Relaxed structures from a DFT study of C on O's site next to Si on Al's site in Al2O3 (R-3c)

They can include metastable forms, forms that only their symmetry keeps from distorting, and reference structures, such as a clean host or a free molecule. Many lattices were held, and may come from another functional. Learned potentials proposed many of the starting structures, and made any amorphous part.

A supercell with the defect (31 Al, 1 C, 47 O and 1 Si atoms, charge +1, net moment 2 μB), relaxed in r2SCAN:
80
Lattice="4.7596 8.2438 0 9.5191 0 0 4.7596 -2.7479 -8.6642" pbc="T T T"
Al 9.519 -0.001 -8.415
Al 14.28 0.012 -8.433
Al 11.908 4.126 -8.428
Al 16.655 4.124 -8.392
O 5.685 -1.363 -7.591
O 10.437 -1.373 -7.57
O 7.863 -0.108 -7.578
O 12.634 -0.117 -7.575
O 10.25 1.489 -7.586
O 15.005 1.486 -7.582
O 12.82 2.748 -7.593
O 8.069 2.76 -7.557
O 10.251 4.006 -7.587
O 15 4.01 -7.576
O 12.617 5.612 -7.571
O 17.387 5.605 -7.571
Al 9.525 5.506 -6.807
Al 7.137 1.377 -6.739
Al 11.898 1.373 -6.749
Al 14.268 5.496 -6.734
Al 7.135 -1.373 -6.257
Al 11.873 -1.386 -6.261
Al 9.525 2.729 -6.264
Al 14.271 2.756 -6.274
O 4.023 -1.532 -5.423
O 8.777 -1.492 -5.403
O 6.392 0.091 -5.399
O 11.172 0.108 -5.414
O 8.59 1.37 -5.41
O 13.341 1.388 -5.429
O 6.397 2.617 -5.418
O 11.166 2.632 -5.421
O 8.789 4.25 -5.38
O 13.541 4.233 -5.414
O 10.927 5.464 -5.424
O 15.724 5.483 -5.414
Al 4.716 0.035 -4.622
Al 9.52 -0.004 -4.571
Al 7.082 4.089 -4.57
Al 11.904 4.111 -4.578
Si 9.456 5.408 -4.178
Al 7.137 1.352 -4.083
Al 11.886 1.377 -4.098
Al 14.27 5.5 -4.088
O 3.324 -0.012 -3.267
O 10.363 4.124 -3.331
O 7.901 5.362 -3.317
O 8.085 0.006 -3.235
O 5.483 1.25 -3.247
O 10.254 1.263 -3.248
O 7.849 2.85 -3.248
O 12.605 2.868 -3.246
O 5.679 4.121 -3.246
O 12.62 5.373 -3.236
C 10.218 6.778 -3.245
O 15.023 6.978 -3.25
Al 4.751 2.75 -2.403
Al 9.503 2.737 -2.408
Al 7.163 6.868 -2.413
Al 11.983 6.894 -2.333
Al 4.797 0.033 -1.882
Al 9.552 0.01 -1.923
Al 7.135 4.095 -1.915
Al 11.917 4.132 -1.911
O 1.673 -0.11 -1.085
O 4.031 1.496 -1.078
O 8.803 1.489 -1.078
O 6.216 2.74 -1.076
O 10.975 2.764 -1.104
O 4.041 4.013 -1.079
O 8.793 4.014 -1.098
O 6.434 5.606 -1.106
O 11.19 5.601 -1.06
O 8.613 6.875 -1.093
O 13.386 6.877 -1.068
O 6.439 -0.101 -1.041
Al 2.38 1.386 -0.244
Al 7.153 1.384 -0.228
Al 4.779 5.494 -0.244
Al 9.522 5.496 -0.246

A supercell with the defect (31 Al, 1 C, 47 O and 1 Si atoms, charge +1, net moment 2 μB), relaxed in HSE06:
80
Lattice="4.7596 8.2438 0 9.5191 0 0 4.7596 -2.7479 -8.6642" pbc="T T T"
Al 9.52 -0.001 -8.413
Al 14.28 0.013 -8.433
Al 11.909 4.127 -8.428
Al 16.655 4.122 -8.39
O 5.685 -1.363 -7.591
O 10.437 -1.373 -7.569
O 7.862 -0.108 -7.578
O 12.634 -0.118 -7.574
O 10.25 1.489 -7.586
O 15.005 1.487 -7.582
O 12.82 2.748 -7.593
O 8.07 2.76 -7.557
O 10.252 4.006 -7.588
O 15 4.011 -7.575
O 12.616 5.612 -7.57
O 17.387 5.605 -7.571
Al 11.898 1.373 -6.75
Al 9.526 5.505 -6.812
Al 7.137 1.377 -6.741
Al 14.267 5.496 -6.734
Al 7.134 -1.373 -6.255
Al 11.873 -1.387 -6.259
Al 9.526 2.727 -6.263
Al 14.27 2.757 -6.274
O 4.024 -1.536 -5.419
O 8.776 -1.492 -5.403
O 6.391 0.091 -5.399
O 11.173 0.108 -5.414
O 8.589 1.37 -5.41
O 13.34 1.389 -5.429
O 6.397 2.617 -5.417
O 11.165 2.631 -5.421
O 8.788 4.249 -5.38
O 13.54 4.233 -5.414
O 10.922 5.464 -5.421
O 15.723 5.483 -5.414
Al 4.714 0.038 -4.626
Al 9.52 -0.004 -4.572
Al 7.082 4.089 -4.57
Al 11.902 4.111 -4.578
Si 9.455 5.406 -4.187
Al 7.137 1.351 -4.081
Al 11.885 1.377 -4.096
Al 14.27 5.5 -4.086
O 3.327 -0.013 -3.268
O 10.359 4.127 -3.334
O 7.905 5.361 -3.321
O 8.085 0.006 -3.235
O 5.482 1.248 -3.246
O 10.254 1.263 -3.248
O 7.848 2.85 -3.247
O 12.604 2.868 -3.246
O 5.68 4.121 -3.246
O 12.62 5.372 -3.235
C 10.218 6.775 -3.245
O 15.024 6.978 -3.25
Al 9.504 2.739 -2.411
Al 4.751 2.75 -2.404
Al 7.165 6.867 -2.416
Al 11.985 6.895 -2.332
Al 4.797 0.035 -1.878
Al 9.554 0.011 -1.922
Al 7.136 4.094 -1.913
Al 11.918 4.134 -1.909
O 1.674 -0.109 -1.086
O 4.031 1.497 -1.077
O 8.804 1.49 -1.078
O 6.216 2.74 -1.076
O 10.975 2.766 -1.104
O 4.042 4.012 -1.078
O 8.793 4.014 -1.098
O 6.435 5.606 -1.107
O 11.191 5.601 -1.058
O 8.614 6.876 -1.093
O 13.387 6.877 -1.068
O 6.439 -0.101 -1.041
Al 2.38 1.387 -0.245
Al 7.154 1.384 -0.229
Al 4.78 5.494 -0.245
Al 9.523 5.497 -0.248

A supercell with the defect (31 Al, 1 C, 47 O and 1 Si atoms, charge +1, net moment 2 μB), relaxed in PBEsol:
80
Lattice="4.7596 8.2438 0 9.5191 0 0 4.7596 -2.7479 -8.6642" pbc="T T T"
Al 9.519 -0.001 -8.413
Al 14.28 0.012 -8.431
Al 11.907 4.125 -8.426
Al 16.655 4.124 -8.391
O 5.686 -1.363 -7.59
O 10.438 -1.373 -7.57
O 7.862 -0.11 -7.578
O 12.634 -0.119 -7.574
O 10.249 1.489 -7.586
O 15.005 1.488 -7.582
O 12.821 2.747 -7.593
O 8.07 2.76 -7.559
O 10.251 4.004 -7.586
O 14.999 4.009 -7.576
O 12.615 5.612 -7.571
O 17.385 5.607 -7.57
Al 11.898 1.373 -6.751
Al 9.524 5.504 -6.811
Al 7.138 1.377 -6.743
Al 14.268 5.496 -6.737
Al 7.135 -1.373 -6.255
Al 11.873 -1.386 -6.259
Al 9.526 2.729 -6.262
Al 14.271 2.754 -6.272
O 4.024 -1.536 -5.422
O 8.778 -1.493 -5.403
O 6.394 0.091 -5.398
O 11.174 0.109 -5.414
O 8.589 1.37 -5.411
O 13.341 1.386 -5.427
O 6.399 2.614 -5.418
O 11.167 2.631 -5.421
O 8.789 4.249 -5.383
O 13.543 4.234 -5.415
O 10.925 5.465 -5.421
O 15.724 5.483 -5.414
Al 4.72 0.031 -4.618
Al 9.521 -0.004 -4.573
Al 7.084 4.089 -4.574
Al 11.905 4.111 -4.58
Si 9.458 5.416 -4.178
Al 7.137 1.352 -4.082
Al 11.888 1.377 -4.097
Al 14.271 5.501 -4.087
O 3.325 -0.012 -3.263
O 10.366 4.125 -3.328
O 7.899 5.361 -3.316
O 8.087 0.007 -3.236
O 5.482 1.251 -3.248
O 10.255 1.262 -3.248
O 7.849 2.852 -3.249
O 12.604 2.869 -3.247
O 5.68 4.122 -3.246
O 12.618 5.372 -3.238
C 10.215 6.787 -3.24
O 15.023 6.98 -3.249
Al 9.503 2.737 -2.411
Al 4.751 2.75 -2.404
Al 7.163 6.866 -2.415
Al 11.979 6.896 -2.339
Al 4.799 0.031 -1.882
Al 9.552 0.009 -1.92
Al 7.136 4.096 -1.914
Al 11.912 4.132 -1.912
O 1.674 -0.112 -1.085
O 4.031 1.497 -1.078
O 8.803 1.49 -1.078
O 6.214 2.741 -1.076
O 10.973 2.763 -1.103
O 4.039 4.011 -1.08
O 8.793 4.012 -1.098
O 6.434 5.607 -1.105
O 11.188 5.602 -1.061
O 8.612 6.874 -1.094
O 13.384 6.877 -1.067
O 6.44 -0.101 -1.04
Al 2.38 1.386 -0.246
Al 7.153 1.385 -0.23
Al 4.778 5.492 -0.247
Al 9.522 5.496 -0.248

A supercell with the defect (31 Al, 1 C, 47 O and 1 Si atoms, charge +1, net moment 2 μB), relaxed in RPBE:
80
Lattice="4.7596 8.2438 0 9.5191 0 0 4.7596 -2.7479 -8.6642" pbc="T T T"
Al 9.519 -0.002 -8.414
Al 14.28 0.012 -8.431
Al 11.907 4.125 -8.426
Al 16.655 4.124 -8.392
O 5.682 -1.363 -7.59
O 10.434 -1.373 -7.57
O 7.864 -0.106 -7.578
O 12.636 -0.116 -7.573
O 10.251 1.486 -7.586
O 15.008 1.484 -7.582
O 12.817 2.747 -7.593
O 8.066 2.76 -7.559
O 10.253 4.007 -7.586
O 15.001 4.012 -7.577
O 12.618 5.609 -7.571
O 17.387 5.603 -7.57
Al 11.898 1.373 -6.751
Al 9.524 5.504 -6.81
Al 7.138 1.377 -6.742
Al 14.268 5.495 -6.737
Al 7.136 -1.373 -6.255
Al 11.873 -1.386 -6.259
Al 9.526 2.729 -6.262
Al 14.271 2.754 -6.272
O 4.023 -1.531 -5.421
O 8.776 -1.489 -5.403
O 6.393 0.087 -5.397
O 11.172 0.106 -5.414
O 8.594 1.371 -5.411
O 13.345 1.386 -5.427
O 6.397 2.618 -5.418
O 11.165 2.635 -5.421
O 8.788 4.247 -5.383
O 13.541 4.23 -5.414
O 10.931 5.467 -5.421
O 15.728 5.483 -5.414
Al 4.72 0.03 -4.617
Al 9.521 -0.004 -4.573
Al 7.085 4.089 -4.573
Al 11.905 4.112 -4.58
Si 9.459 5.417 -4.177
Al 7.137 1.352 -4.082
Al 11.888 1.377 -4.097
Al 14.271 5.501 -4.087
O 3.321 -0.012 -3.264
O 10.363 4.127 -3.326
O 7.902 5.366 -3.314
O 8.082 0.007 -3.237
O 5.485 1.253 -3.247
O 10.257 1.266 -3.248
O 7.851 2.849 -3.248
O 12.607 2.866 -3.247
O 5.676 4.122 -3.246
O 12.62 5.376 -3.239
C 10.217 6.787 -3.242
O 15.025 6.976 -3.249
Al 4.751 2.749 -2.404
Al 9.503 2.737 -2.41
Al 7.163 6.866 -2.415
Al 11.976 6.896 -2.34
Al 4.799 0.029 -1.884
Al 9.551 0.009 -1.921
Al 7.135 4.095 -1.913
Al 11.913 4.132 -1.913
O 1.672 -0.108 -1.085
O 4.029 1.492 -1.079
O 8.801 1.486 -1.078
O 6.218 2.74 -1.077
O 10.977 2.763 -1.103
O 4.037 4.015 -1.08
O 8.791 4.015 -1.097
O 6.432 5.604 -1.105
O 11.185 5.599 -1.062
O 8.616 6.874 -1.094
O 13.387 6.877 -1.068
O 6.437 -0.098 -1.042
Al 2.38 1.386 -0.246
Al 7.153 1.384 -0.23
Al 4.778 5.492 -0.247
Al 9.521 5.496 -0.248
